DFT results

Crystal	Space group	System	Theory	Remark	Top optical phonon [cm-1]
Co3Si (cobalt silicide)	P6_3/mmc	+3% biaxial strain in (10-10), no Poisson relaxation	PET-MAD-S 1.6 (machine-learned potential)	without LO-TO splitting	328
TlBr2I	C2/m	-	rVV10	without LO-TO splitting	153
CaTeO4	P2/c	-	HSE06	without LO-TO splitting	822
Ca-La-Co-Ni compound Ca2La4CoNi3	Cm	+2% biaxial strain in (001), no Poisson relaxation	PBEsol	without LO-TO splitting	160
cubic perovskite CsCaBr3	Pm-3m	-	PBEsol	without LO-TO splitting	207
Hf4TaW3Si4 (hafnium tantalum tungsten silicide)	I-42m	-0.75% (001) biaxial strain	r2SCAN	without LO-TO splitting	380
Mg2Hg4Se5S	Cm	+0.75% (100) biaxial strain	PBEsol	without LO-TO splitting	331
Sc2TiO5 (scandium titanium oxide)	Cmc2_1	-	MACE-MPA-0 (machine-learned potential)	without LO-TO splitting	860
RbRaF6 (rubidium radium fluoride)	Pm-3	ε_[001] = +2%, uniaxial	PBEsol	without LO-TO splitting	336
K2InBiCl6	R3	-	SevenNet-l3i5 (machine-learned potential)	without LO-TO splitting	217
Re-Rh compound ReRh2	Immm	-	r2SCAN	without LO-TO splitting	245
RbBrCl2	R-3m	-	r2SCAN	without LO-TO splitting	272